Calculated properties

| Compound | Case | Method | Remark | Quadrupole coupling C_Q of ¹⁷O [MHz] |
|---|---|---|---|---|
| a-InGaZnO4 obtained at a quenching rate of 270 K ps⁻¹ | O atom (bonded to 1 In, 2 Ga and 1 Zn; 3.15 Å from the defect) at an O vacancy holding one H (charge +1; as H on metal; the missing O was bonded to 2 In and 2 Ga; nearest metals Ga at 1.9 Å, In at 2.2 Å, Ga at 2.6 Å, In at 2.8 Å and In at 3.5 Å) | HSE06 on r2SCAN geometries | such values missed their lab check; a learned potential made the glass | -2.70 |